Computed values

- aluminum on Ru sites in the RuAl(110) / Ti-terminated TiN(111) coincidence interface, antisite on an Ru site, 1.1 Å from the interface, 1.64 nm²/antisite, 13:21 matched surface cells, rotated 11.3°, TiN strained by 1.7%/-1.2%: r²SCAN (remark: not checked against measurements; an idealized interface, with no sites tried inside the TiN) segregation energy relative to a substitutional site in bulk RuAl (negative = favorable segregation) 0.08 eV
- W substituting for Ru at the Σ5 (310)[001] symmetric tilt grain boundary in CsCl-type RuAl, one solute atom per 0.84 nm²: RPBE (remark: not checked against measurements) energy change on moving the solute from a substitutional site in bulk RuAl to the most stable segregation site -1.17 eV